Simulation summary

Sn2Si4CGe5 in R3, Sb substituting for Sn (next to 4 Ge), 12.5% Sb / DFT (r2SCAN) / lattice parameter along the a axis: 6.721 angstrom / unit cell dimension c: 19.51 angstrom / doped-site bond distance d_avg, averaged over the 4 nearest neighbours: 2.557 angstrom / ΔV_atom/V_atom: 0.203 %
Ca2VIr3 in P63/mmc, neutral Ca vacancy, 36-atom cell / HSE03 / DOS within ~0.4 eV of EF: 0.598 states/eV per atom
LaPtRhGe2, (100)-oriented slab, ~8 Å thick, indexed on the ordered crystal's axes, outermost Pt replaced by Ir / optB88-vdW / calculated band gap Eg: 0.0 eV
K2Hg2AsSb in P3m1, (11-20)-oriented surface, 9.3 Å thick / r2SCAN+D4 / valence band maximum below the vacuum level: 4.0 eV
MgCd2Zn2Se5 in R3m, neutral selenium vacancy defect (next to 1 Cd and 3 Mg), 40-atom cell, chemical potentials of the pure elements / DFT (PBEsol) / E_f: 3.2 eV
ordered HfS1.5Te0.5 in C2/m, isolated sheet, 1-layer slab / r2SCAN+D3(BJ) / valence band maximum below the vacuum level: 5.2 eV
As2OSeS in C2/m / r2SCAN+rVV10 / average electron effective mass: 0.38 mₑ
V9Ir in C2/m, (110)-oriented surface, 7.9 Å thick / hybrid DFT (HSE06) (remark: doubtful: it includes the strain energy of another functional's geometry) / surface energy per unit area: 3.0 J/m²
Mo4S5Se2Te, selenium-site antimony (site 2 of 2) in a sheet, 1/8 substitution / r2SCAN+rVV10 (remark: doubtful) / conduction band minimum below the vacuum level: 5.1 eV
LaBi3 in I4/mmm, (100)-oriented surface, 4.7 Å thick / hybrid DFT (HSE06) / workfunction: 3.7 eV
Sr5CaSe6 in P-62m / MACE-MPA-0 (machine-learned potential) / atomic volume: 31 Å^3/atom
La4BiAs2 in P21/m, neutral arsenic self-interstitial, supercell of 28 atoms / optB88-vdW / DOS within ~0.4 eV of EF: 0.754 states/eV per atom
SrCaMg8Ge6 in I4/mmm / hybrid DFT (HSE06) (remark: doubtful: it includes the strain energy of another functional's geometry) / ΔH_mix relative to SrMg4Ge3 (P4/mmm) and CaMg4Ge3 (P4/mmm): 0.840 meV atom⁻¹
Na2TaVSe4 in P-6m2 / DFT (PBEsol) (remark: doubtful: the gap is so narrow that the bands may be inverted) / directional harmonic mean hole mass ⟨1/mh*⟩⁻¹: 0.472 mₑ
Nb5Cr4Al in P4/mmm, (101)-oriented surface, 12.2 Å thick / hybrid DFT (HSE06) / DOS within ~0.2 eV of EF: 0.514 states/eV per atom / electron spin polarization in an energy window around EF: -34.69 % / max. atomic spin moment ms: 3.889 Bohr magnetons
Sn2Ge3SiN8 in R3m, neutral H interstitial, 28-atom cell, from the pure elements / hybrid DFT (HSE06) (remark: doubtful: it includes the strain energy of another functional's geometry) / E_f: 1.8 eV